First-principles data

[rev-vdW-DF2] IrF5(a) → IrF4(a) + F(a) on the Ir(111) facet (remark: this method missed its lab check; further bonds break past the saddle): activation energy from the adsorbed reactant = 0.43 eV
[transition-state theory on HSE06-D3(BJ)//r²SCAN+rVV10] amorphous Si3N4 with 4.3 NH2 and 4.3 NH per nm², tricarbonyl(1,3-cyclohexadiene)ruthenium adsorbed on a full inhibitor layer of acetylacetone (enol) (bound by Hacac + NH2* → C5H7O2* + NH3; 3.4 per nm²), 1.16 nm² cell, gas at 10 Pa (remark: not checked against measurements; one patch of a glass that a learned potential made; the slab has a lower form; with estimated vibrations): log10 θ_eq of the intact molecule at 250 °C, neglecting reactions = -9.0
[a collision-limit estimate on PBE0-D3(BJ)] gas-phase reaction [SiF2]2 → 2 SiF2 (remark: not checked against measurements; at the collision or kT/h limit): log₁₀ of the upper-bound high-pressure-limit rate coefficient in s⁻¹ at 200 °C = 13.0, log₁₀ of the upper-bound high-pressure-limit rate coefficient in s⁻¹ at 300 °C = 13.1
[DFT-r2SCAN] 1L-NbOBr2 in the NbOI2-type phase, at -4% biaxial strain, relaxed from a polar start (remark: the same calculation in r2SCAN+rVV10 missed its lab check; it has no polar well): polar displacement of the metals along the metal-oxygen chain axis = 0.000 Å
[rev-vdW-DF2] Ta(CH3)2Cl adspecies on the Al termination of Al3Ta(110): shortest Ta_ads–Ta_surf distance = 2.60 angstrom, shortest Ta–Al bond length between adsorbate and surface = 2.71 angstrom, shortest C–Al bond length between adsorbate and surface = 2.18 angstrom, shortest Cl–Al bond length between adsorbate and surface = 2.43 angstrom, d_max(Ta-C) within the adsorbate = 2.36 angstrom, internal Ta-Cl bond length of the adsorbate = 2.55 angstrom
[rev-vdW-DF2//r²SCAN+rVV10] Si(111) surface with each topmost Si atom bonded to one H atom, etch step (*Si)SiH2(OH) + H(g) → *Si• + SiH3(OH)(g) (H• breaking the last Si-Si back bond), 1.15 nm² cell (remark: not checked against measurements; a state may be no true minimum): final-state energy relative to the separated reactants (products still adsorbed) = -1.24 eV, E_des of the gaseous product = 0.26 eV
[RPBE on r²SCAN+rVV10 geometries] one Ga atom on free-standing graphene with a six-atom hole (one ring) whose 6 rim atoms each carry one H (remark: not checked against measurements): ΔE‡ for passage through the sheet, relative to the landing site = 1.77 eV
[HSE06 on r²SCAN geometries] amorphous In-Ga-Zn oxide (In:Ga:Zn = 2:1:3), O atom (bonded to 3 In and 1 Zn; 3.18 Å from the defect) at interstitial H (charge -1; as H on metal; nearest metals Zn at 1.6 Å, Zn at 1.9 Å, Zn at 2.1 Å, Zn at 2.3 Å and Zn at 3.0 Å) (remark: such values missed their lab check; a learned potential made the glass; usually not the lowest form at this charge): ¹⁷O quadrupole coupling C_Q (eQV_zz/h) = 3.38 MHz